Simulation summary

Within r2SCAN, trigonal K2OsCdH6 [P-3m1] is found to have an energy above hull of 6 meV/atom, a cohesive energy of 2.75 eV/atom, a density of 4.09 g/cm³ and a formation energy with spin-orbit coupling of -0.252 eV/atom.
monoclinic ordered CsNaPS3 [C2/m] was studied in r2SCAN + spin-orbit coupling, where its r2SCAN gap with the coupling equals 2.79 eV.
Within r2SCAN, tetragonal BaPd6As2 [P4/mmm] is found to have an absorption of a small sphere in water (400 to 700 nm) of 22 μm²/μm³ and an absorption of a small sphere in water (700 to 1350 nm) of 5.0 μm²/μm³.
Within r2SCAN, K2UZrS4 [P2/m] is found to have a magnetic moment of 0.00 μB per atom.
Within r2SCAN, orthorhombic Ca2ZnP2 [Cmc21] is found to have a mean Bader basin volume (Ca) of 14.1 Å³, a mean Bader basin volume (Zn) of 15.1 Å³ and a mean Bader basin volume (P) of 33.3 Å³.
Within r2SCAN + spin-orbit coupling, monoclinic Na3LaAc2S6 [C2/m] is found to have a valence spin splitting of 0.00 meV, a valence spin splitting coefficient α of 0.00 eV Å, a conduction spin splitting of 0.00 meV and a conduction spin splitting coefficient α of 0.00 eV Å.
Within r2SCAN+rVV10, monoclinic KCuP2Se5 [P21/c] is found to have an electron density of states mass of 4.1 m_e, an effective density of conduction states at 300 K of 2.1e+20 per cm³, a distance to the next conduction band of 0.00 eV, a hole mass of 2.6 m_e, a hole density of states mass of 2.6 m_e and an effective density of valence states at 300 K of 1e+20 per cm³.
Within r2SCAN, tetragonal Pt2NiAl [P4/mmm] is found to have a colour CIELAB (L*) of 84, a colour CIELAB (a*) of -1, a colour CIELAB (b*) of 3 and a colour CIELAB (C*) of 3.
Within r2SCAN+rVV10, monoclinic RbAgScCl6 [C2] is found to have a formation energy of -1.81 eV per atom.
hexagonal Ca2Pt [P-62m] was studied in r2SCAN, where its permittivity at 633 nm (ε1) equals -8.1 and its permittivity at 633 nm (ε2) equals 13.
monoclinic V2O5 (divanadium pentoxide) [P21/c] was studied in r2SCAN+rVV10, where its bulk over shear modulus equals 1.69, its longitudinal sound speed equals 3.60 km/s, its transverse sound speed equals 2.07 km/s, its mean sound speed equals 2.30 km/s, its Debye temperature equals 284 K and its minimum lattice thermal conductivity equals 0.74 W/(m K).
Ba2MgIr4Si4 [Cmcm] was studied in r2SCAN, where its plasma frequency equals 2.19 eV, its rms Fermi velocity equals 2.87 ×10⁵ m/s, its resistivity times mean free path equals 32.5 ×10⁻¹⁶ Ω m², its lowest plasma frequency equals 1.00 eV, its highest plasma frequency equals 2.62 eV and its resistivity times mean free path along best axis equals 23.6 ×10⁻¹⁶ Ω m².
Within r2SCAN+U+rVV10, RbNaCo2Cl8 [P1] is found to have an electron density of states mass of 21 m_e, an effective density of conduction states at 300 K of 2.4e+21 per cm³, a distance to the next conduction band of its spin of 0.00 eV, a hole mass of 14 m_e, a hole density of states mass of 12 m_e and an effective density of valence states at 300 K of 1.1e+21 per cm³.
tetragonal LaMg8Ag4 [I4/mmm] was studied in r2SCAN, where its states at the Fermi level equals 0.54 per eV per atom.
Within r2SCAN, tetragonal NbPd9Sn2 [P4/mmm] is found to have an electrons per atom (filled shells, Sn 5p) of 2.5 and a band centre from the Fermi level (filled shells, Sn 5p) of -4.51 eV.
Within r2SCAN, orthorhombic SrCu2AlSi [Imm2] is found to have a shear modulus of 45.8 GPa, a Young's modulus of 115 GPa, a Poisson ratio of 0.26, a density of 4.92 g/cm³, a hydrostatic bulk modulus of 79.5 GPa and a universal anisotropy index of 0.39.
Within r2SCAN, rhombohedral In2Sn5 [R-3m] is found to have a volume of 27.0 Å³ per atom.
monoclinic Sr2Pt2GaSn3 [Cm] was studied in r2SCAN, where its shear modulus equals 27.9 GPa, its Young's modulus equals 72.6 GPa, its Poisson ratio equals 0.30, its density equals 8.47 g/cm³, its hydrostatic bulk modulus equals 55.1 GPa and its universal anisotropy index equals 1.2.
LaAuAl [Imm2] was studied in r2SCAN, where its volume equals 23.7 Å³ per atom.
Within r2SCAN+rVV10, monoclinic Na6TlSb4 [C2/c] is found to have a field gradient Vzz (Tl) of -18.4 ×10²¹ V/m² and a field gradient's asymmetry (Tl) of 0.50.
orthorhombic Sr2Ag4In5 [Immm] was studied in r2SCAN, where its shear modulus equals 20.2 GPa, its Young's modulus equals 53.4 GPa, its Poisson ratio equals 0.32, its density equals 7.30 g/cm³, its hydrostatic bulk modulus equals 49.6 GPa and its universal anisotropy index equals 1.0.
orthorhombic Ga5As3Se3 [Pmm2] was studied in r2SCAN+rVV10, where its nearest neighbours (Ga–Se) equals 2.34 Å and its nearest neighbours (Ga–As) equals 2.43 Å.
Within r2SCAN, La4Pt3Cu [Pm] is found to have a unscreened plasma energy of free electrons of 3.22 eV, a least unscreened plasma energy over polarisations of 2.91 eV, a lowest plasmon of 11.60 eV, a plasmonic quality −ε1/ε2 at 633 nm of 0.04, a sunlight absorbed by an opaque piece of 45 % and a daylight through a 10 nm film of 33 %.
orthorhombic Lu3TaO7 [Pnma] was studied in r2SCAN, where its nearest neighbours (Ta–O) equals 1.91 Å and its nearest neighbours (Lu–O) equals 2.19 Å.